crystal  method  remark  d-band centre of top-layer Ir relative to the Fermi level [eV]  d-band centre of top-layer W relative to the Fermi level [eV]
W(110) with 25% of its top-layer atoms replaced by Ir  r2SCAN+rVV10  the added element's arrangement is assumed  -2.32  -0.14